First-principles data

HSE06 run on intermetallic Au4Ag5In, (100)-oriented film, thickness ≈ 7 Å, indices referred to the ordered cell, Cu substituted for the outermost Ag finished: work function = 4.4 eV
r²SCAN+rVV10 run on intermetallic Sc4Co2Cu (0001) surface (space group R-3m, rhombohedral), 21.1 Å thick finished: work function = 2.9 eV
PBEsol run on BaAu2InSn (space group I-4m2), (100) surface, 9.3 Å film finished: work function = 3.8 eV
HLE17 run on intermetallic Ag2PdSn (11-20) surface (space group P-6m2, hexagonal), 9.0 Å thick finished: work function = 4.7 eV
PBEsol run on RuIr2NiAl4 (space group P4mm), (110) surface, 10.5 Å film finished: work function = 5.0 eV
LDA run on intermetallic V10Mn (100) surface (space group C2/m, monoclinic), 13.7 Å thick finished: work function = 4.2 eV
LDA run on intermetallic Pt2Cu (010) surface (space group Cmcm, orthorhombic), 11.5 Å thick finished: work function = 5.7 eV
r2SCAN run on AuAg2 (space group Immm), (100) surface, 5.7 Å film finished: work function = 4.3 eV
PBEsol run on Mn2Ag2AsS6 (110) surface (space group C2/m, monoclinic), 15.2 Å thick (remark: not the ground state) finished: work function = 5.0 eV
PBEsol run on PdNi2InSb (palladium nickel indium antimonide) (space group P3m1, trigonal), (11-20) surface, 8.4 Å thick finished: work function = 4.7 eV
PBEsol run on Pd2Al (space group Pnma), (001) surface, 7.8 Å film finished: work function = 4.6 eV
r²SCAN+D3(BJ)-ATM run on intermetallic WIr5Al4 (110) surface (space group P4/mmm, tetragonal), 6.2 Å thick finished: work function = 5.0 eV
MS-B86bl run on Nb2VC2 (niobium vanadium carbide), (001)-oriented film, thickness ≈ 11 Å, indices referred to the ordered cell, W substituted for the outermost V finished: work function = 3.3 eV
r²SCAN+SOC run on ZrMoN2 (zirconium molybdenum nitride) (space group Pnma, orthorhombic), (010) surface, 4.5 Å thick finished: work function = 3.7 eV
vdW-DF-C09 run on intermetallic SrLa2 (10-11) surface (space group P-3m1, trigonal), 9.3 Å thick finished: work function = 1.7 eV
HISS run on SrFeCoSi2 (strontium iron cobalt silicide) (space group I-4m2, tetragonal), (100) surface, 7.9 Å thick (remark: doubtful) finished: work function = 3.8 eV
vdW-DF3-opt1 run on intermetallic LaAg3In2 (10-10) surface (space group P63/mmc, hexagonal), 12.4 Å thick finished: work function = 4.4 eV
optB86b-vdW run on FeB-type hafnium monosilicide (001) surface, 10.4 Å thick finished: work function = 4.2 eV
r2SCAN run on intermetallic Sr2Pd3 (110) surface (space group Cmce, orthorhombic), 9.7 Å thick finished: work function = 3.1 eV
r²SCAN+rVV10 run on intermetallic Y4ZnGa3 (100) surface (space group Imm2, orthorhombic), 4.0 Å thick finished: work function = 2.8 eV
HSE06 run on La5GaSe4 (lanthanum gallium selenide) (space group I4/m, tetragonal), (100) surface, 14.4 Å thick finished: work function = 2.5 eV
r²SCAN+SOC run on intermetallic Co3Pt5 (110) surface (space group P4/mmm, tetragonal), 3.8 Å thick finished: work function = 5.3 eV
r²SCAN+D3(BJ)-ATM run on TeSe2, Ga substituting for Te in a sheet, 1 in 16 finished: work function = 5.7 eV
LDA run on Sr2Pd4As3 (strontium palladium arsenide) (space group I-4m2, tetragonal), (100) surface, 4.3 Å thick finished: work function = 3.7 eV